DFT results

columbium (Nb) [Fddd, orthorhombic], (010)-plane biaxial strain: +1.5%, cell clamped out of plane; PBEsol; min. optical phonon freq. at Γ (imag. as negative): 39.56 1/cm
ordered Cd₀.₂₅Zn₀.₇₅Se₀.₂₅Te₀.₇₅ [Amm2, orthorhombic]; r²SCAN+SOC; enthalpy of formation: -0.61 eV/atom
Zn₂Fe₂OSe₃ [C222, orthorhombic]; HISS (remark: doubtful); calculated energy gap: 2.61 eV
Sr₃Ba₃Se₂Te₄ [C2, monoclinic]; optPBE-vdW (remark: doubtful); conduction-band effective mass: 0.40 m_e
B₂NP [Pmc2₁, orthorhombic], (001)-plane biaxial strain: +3.6%; PBEsol; min. optical phonon freq. at Γ (imag. as negative): 240.5 1/cm; isotropic average of the lattice thermal conductivity tensor at 300 K: 48.46 W/m-K; directionally averaged lattice thermal conductivity at 300 K without isotope scattering: 50.53 W/m-K
Mg2ZnO3 [I4/mmm]; PBEsol; min. optical phonon freq. at Γ (imag. as negative): 159.7 1/cm; isotropic average of the lattice thermal conductivity tensor at 300 K: 18.50 W/m-K; basal-plane (⊥ c) lattice thermal conductivity at T = 300 K: 21.05 W/m-K; directionally averaged lattice thermal conductivity at 300 K without isotope scattering: 19.07 W/m-K
ZnCaPH [R3̄m, rhombohedral]; r²SCAN; direction-averaged hole mass mh (harmonic mean): 0.322 m_e
ZrCu₂Te₃ [C2/m, monoclinic], pressurized to 4 GPa; PBEsol; average DOS within approximately ±0.4 eV of the Fermi level: 0.179 states/eV per atom
SnMgSe₂ [P3̄m1, trigonal]; LDA; calculated minimum vertical band gap: 0.307 eV
TiMg₆O₈ [Fm3̄m, cubic], +1.5% [001] uniaxial strain, lateral dimensions fixed; r²SCAN; strain energy per atom: 1.735 meV per atom; σ_uniaxial (tensile > 0): 3.617 GPa
ordered Al₀.₅In₀.₅GaNAs [Pm, monoclinic], (001)-plane biaxial strain: +4.5%, cell clamped out of plane; HSE06; calculated energy gap: 0.30 eV
Mg2Pt6B [Fm-3m]; BEEF-vdW; cell volume per atom: 15.2 Å^3/atom
KAgPbF6 [P312]; HSE06; calculated minimum vertical band gap: 3.324 eV; isotropic shear modulus μ (Hill approximation): 8.04 GPa; Young's modulus (Voigt–Reuss–Hill average): 21.29 GPa; C11: 42.15 GPa; C12: 27.00 GPa; C13: 13.26 GPa
LN-type zinc tin trioxide; DD-r²SCANH; calculated minimum vertical band gap: 4.132 eV [lab value: band gap = 3.4 eV]
Ca2NF [R-3m]; r²SCAN; enthalpy of formation: -2.28 eV/atom
Al₆AuCa [P4/mmm, tetragonal]; MACE-MPA-0 (machine-learned potential); enthalpy of formation: -0.28 eV/atom
ordered In₀.₂Al₀.₈P₀.₈Sb₀.₂ [R3m, rhombohedral], +3% [112̄0] uniaxial strain; M08-HX; calculated energy gap: 2.65 eV
MgZnTe2 [P-4m2], -1.2% uniaxial strain along [001]; PET-MAD-S 1.6 (machine-learned potential); cell volume per atom: 30.9 Å^3/atom
CaScTeSe [R3m], on the lattice of CaYTeSe; PBEsol; ρph(300 K) in the ab plane: 46.05 μΩ-cm; phonon-induced electrical resistivity in the c direction at 300 K: 76.18 μΩ-cm; λe-ph: 0.426; electron mean free path λ (300 K): 4.004 nm
Li2MgCdN2 [R3m], on the lattice of Li2MgZnN2; r²SCANh; calculated minimum vertical band gap: 2.096 eV
Ba5PbSr2Ta4O18 [P-6]; PBEsol; enthalpy of formation: -2.93 eV/atom
AuAgCs₂Te₂ [P6̄m2, hexagonal], -1% [0001] uniaxial strain; r²SCAN50; cell volume per atom: 36.2 Å^3/atom
In₂Ni₄Ir₂BC [I4/mmm, tetragonal]; PBEsol; average DOS within approximately ±0.2 eV of the Fermi level: 0.552 states/eV per atom
RuTi₂Si₂ [Immm, orthorhombic], (001)-plane biaxial strain: +0.8%; PBEsol; min. optical phonon freq. at Γ (imag. as negative): 147.0 1/cm
ordered SnSe₀.₇₅Te₀.₂₅ [R3̄m, rhombohedral], (0001)-plane biaxial strain: +1.5%, cell clamped out of plane; r²SCAN; strain energy per atom: 4.458 meV per atom; half-trace of the in-plane stress tensor (compression negative): 1.623 GPa
Al₂IrRu₂Ti [Cmmm, orthorhombic]; HSE06; average DOS within approximately ±0.2 eV of the Fermi level: 0.218 states/eV per atom; isotropic shear modulus μ (Hill approximation): 136.3 GPa; Young's modulus (Voigt–Reuss–Hill average): 344.4 GPa; ν (Hill average): 0.264; polycrystalline longitudinal sound velocity: 6.474 km/s; transverse acoustic velocity vT in polycrystalline form: 3.668 km/s
InAu₃Sc₄ [R3̄m, rhombohedral]; r²SCAN; min. optical phonon freq. at Γ (imag. as negative): 20.61 1/cm
MgSrS₄ [I222, orthorhombic]; r²SCAN+D3(BJ)-ATM; enthalpy of formation: -1.35 eV/atom
NiAs-type baria, -1.2% [11̄00] uniaxial strain; HSE06; cell volume per atom: 20.3 Å^3/atom
Y2ScInN4 [I4/mmm]; AM05; enthalpy of formation: -1.46 eV/atom
Ga₄AlNPAs₃ [Cm, monoclinic]; r²SCAN; average distance between each Ga atom and its closest neighbour: 2.115 Å; average distance between each Al atom and its closest neighbour: 2.343 Å
IrRuSrO₆ [P312, trigonal]; SevenNet-l3i5 (machine-learned potential); bulk modulus: 83 GPa